{"compound": "hydroxylated α-cristobalite SiO2(101) (single silanols, 4.9 OH/nm²)", "system": "C atom (bonded to 2 H and 2 C; one of 2 alike) of intact adsorbed Mg(EtCp)2, areal coverage of 0.61 per square nanometer", "method": "r2SCAN ΔSCF on r2SCAN+rVV10 geometries", "remark": "not checked against measurements", "core-level C 1s binding-energy shift (relative to C bonded to 2 H and 2 C in gaseous Mg(EtCp)2) [eV]": -0.90, "initial-state part of the C 1s shift (relative to C bonded to 2 H and 2 C in gaseous Mg(EtCp)2) [eV]": -0.32, "final-state (screening) part of the C 1s shift (relative to C bonded to 2 H and 2 C in gaseous Mg(EtCp)2) [eV]": -0.58}